First-principles data

## monoclinic HfO₂ [P2₁/c, #14], yttrium-nitrogen pair (Y_Hf–N_O), charge +3, spin 1/2, on the O site with 3 Hf at a mean 2.08 Å, about C1 symmetry, nucleus: O with 1 N at 1.36 Å and 3 Hf at 2.26 to 2.36 Å, 1.36 Å from the atom with the most spin
r2SCAN on HSE06 geometries results
remark: in a test radical the isotropic part was over 25% off the all-electron value
isotropic ¹⁷O hyperfine coupling a: -21.3 MHz
axial ¹⁷O hyperfine coupling b (A∥ = a + 2b): -21.8 MHz

## sapphire (Al₂O₃), chlorine-chlorine pair (Cl_O–Cl_O), charge +1, spin 1/2, about C1 symmetry, nucleus: O with 4 Al at 1.80 to 2.01 Å, 1.8 Å from the atom with the most spin
r2SCAN on HSE06 geometries results
remark: this charge is never the stable one; in a test radical the isotropic part was over 25% off the all-electron value
isotropic ¹⁷O hyperfine coupling a: -57.6 MHz
axial ¹⁷O hyperfine coupling b (A∥ = a + 2b): -5.17 MHz

## monoclinic ZrO₂, titanium-carbon pair (Ti_Zr–C_O), charge +1, spin 1/2, on the O site with 3 Zr at a mean 2.09 Å, about C1 symmetry, nucleus: O with 2 Zr at 2.01 to 2.03 Å and 1 Ti at 2.28 Å, 2.61 Å from the atom with the most spin
DFT-HSE06 results
remark: this charge is never the stable one
isotropic ¹⁷O hyperfine coupling a: -9.97 MHz
axial ¹⁷O hyperfine coupling b (A∥ = a + 2b): -4.85 MHz
quadrupole coupling eQVzz/h of ¹⁷O: -0.51 MHz
field-gradient asymmetry η: 0.86
net spin on the atom (in its Voronoi cell): 0.035 electrons
net s spin on the atom (in its PAW sphere): 0.001 electrons

## α-quartz SiO₂, iridium at an interstitial site, charge 0, spin 1/2, about C1 symmetry, nucleus: O with 2 Si at 1.63 to 2.03 Å and 1 Ir at 1.97 Å, 1.97 Å from the atom with the most spin
PBEsol on HSE06 geometries results
isotropic ¹⁷O hyperfine coupling a: -7.64 MHz
axial ¹⁷O hyperfine coupling b (A∥ = a + 2b): -9.15 MHz
net spin on the atom (in its Voronoi cell): 0.059 electrons

## hafnon (HfSiO₄), copper-for-hafnium substitution, charge -1, spin 1, about C2v symmetry, nucleus: O with 1 Si at 1.63 Å, 1 Cu at 1.99 Å and 1 Hf at 2.26 Å, 1.99 Å from the atom with the most spin, mean of 2 alike
r2SCAN on HSE06 geometries results
remark: in a test radical the isotropic part was over 25% off the all-electron value
isotropic ¹⁷O hyperfine coupling a: -35.7 MHz
axial ¹⁷O hyperfine coupling b (A∥ = a + 2b): -10.4 MHz

## MgO [Fm-3m], Ti on Mg's site next to a vacancy of Mg, charge +2, spin 1, about C2v symmetry, nucleus: O with 5 Mg at 2.04 to 2.07 Å, 3.03 Å from the atom with the most spin, mean of 2 alike
DFT-HSE06 results
remark: HSE06, which gave the structure, may spread the hole too far
isotropic ¹⁷O hyperfine coupling a: -7.03 MHz
axial ¹⁷O hyperfine coupling b (A∥ = a + 2b): -9.19 MHz
quadrupole coupling eQVzz/h of ¹⁷O: -1.49 MHz
field-gradient asymmetry η: 0.35
net spin on the atom (in its Voronoi cell): 0.121 electrons
net s spin on the atom (in its PAW sphere): 0.003 electrons

## HfZrO₄ [Pc, #7], hydrogen-magnesium pair (Hᵢ–Mg_Hf), polar orthorhombic phase, Hf and Zr in alternate (001) planes, charge 0, spin 1/2, about C1 symmetry, nucleus: O with 1 Mg at 2.10 Å, 1 Hf at 2.27 Å and 1 Zr at 2.27 Å, with the most spin
DD-PBE0 on HSE06 geometries results
remark: this charge is never the stable one
isotropic ¹⁷O hyperfine coupling a: -43.0 MHz
axial ¹⁷O hyperfine coupling b (A∥ = a + 2b): -123 MHz
quadrupole coupling eQVzz/h of ¹⁷O: -14.1 MHz
net spin on the atom (in its Voronoi cell): 0.827 electrons

## beta-Ga2O3 [C2/m], Br on O's site, charge +2, spin 1/2, on the O site with 3 Ga at a mean 1.91 Å, about C1 symmetry, nucleus: O with 3 Ga at 1.93 to 2.16 Å, with the most spin
DFT-HSE06 results
remark: this charge is never the stable one
isotropic ¹⁷O hyperfine coupling a: -73.3 MHz
axial ¹⁷O hyperfine coupling b (A∥ = a + 2b): -102 MHz
quadrupole coupling eQVzz/h of ¹⁷O: -9.35 MHz
field-gradient asymmetry η: 0.48
net spin on the atom (in its Voronoi cell): 0.645 electrons
net s spin on the atom (in its PAW sphere): 0.014 electrons

## ZnO, indium-copper pair (In_Zn–Cu_Zn), charge +1, spin 1/2, about C1 symmetry, nucleus: O with 4 Zn at 1.96 to 1.97 Å, 5.03 Å from the atom with the most spin
PBEsol on HSE06 geometries results
isotropic ¹⁷O hyperfine coupling a: -1.92 MHz
axial ¹⁷O hyperfine coupling b (A∥ = a + 2b): -1.54 MHz
quadrupole coupling eQVzz/h of ¹⁷O: -0.52 MHz
net spin on the atom (in its Voronoi cell): 0.009 electrons

## bixbyite Y₂O₃, zinc-for-yttrium substitution, charge 0, spin 1/2, on the Y site with 6 O at a mean 2.28 Å, about C1 symmetry, nucleus: O with 4 Y at 2.26 to 2.37 Å, 2.79 Å from the atom with the most spin
DD-PBE0 on HSE06 geometries results
remark: a lower, rearranged state exists
isotropic ¹⁷O hyperfine coupling a: -13.2 MHz
axial ¹⁷O hyperfine coupling b (A∥ = a + 2b): -11.2 MHz
net spin on the atom (in its Voronoi cell): 0.063 electrons